formula; symmetry; case; method; remark; result
ordered Si0.125Ge0.875; P-4m2, tetragonal; uniaxial [001] strain of -1.5%; AM05; -; "energy relative to the unstrained cell 1.529 meV/atom; uniaxial stress, positive in tension -1.405 GPa"
BaSr3Pt4Te4; C2/m; +1% uniaxial strain along [010]; r2SCAN+D3(BJ)-ATM; -; "energy relative to the unstrained cell 0.677 meV/atom; uniaxial stress, positive in tension 0.874 GPa"
calcium ferrite-type CaAl2O4; -; +3% biaxial strain parallel to (001); r²SCAN; doubtful; energy relative to the unstrained cell 19.54 meV/atom
Mg2SnSiN4; I-4; -2% uniaxial strain along [001]; MACE-MPA-0 (machine-learned potential); -; "energy relative to the unstrained cell 1.549 meV/atom; uniaxial stress, positive in tension -1.857 GPa"
Ga5AlN2As4; Cm, monoclinic; uniaxial [001] strain of -3%; PET-OMAD-S (machine-learned potential); -; "energy relative to the unstrained cell 7.877 meV/atom; uniaxial stress, positive in tension -4.652 GPa"
K2NiF4-type Ca2GeO4; I4/mmm, tetragonal; +1.5% biaxial strain in (100), no Poisson relaxation; CHGNet 0.3.0 (machine-learned potential); -; "energy relative to the unstrained cell 5.252 meV/atom; mean in-plane stress, positive in tension 4.492 GPa"
SnCd3STe3; P3m1, trigonal; +1.6% biaxial strain in (11-20), no Poisson relaxation; SevenNet-0 (machine-learned potential); -; "energy relative to the unstrained cell 3.162 meV/atom; mean in-plane stress, positive in tension 0.922 GPa"
PoSe2; R-3m, rhombohedral; uniaxial [1-100] strain of +2%; r2SCAN+rVV10; -; "energy relative to the unstrained cell 2.280 meV/atom; uniaxial stress, positive in tension 1.278 GPa"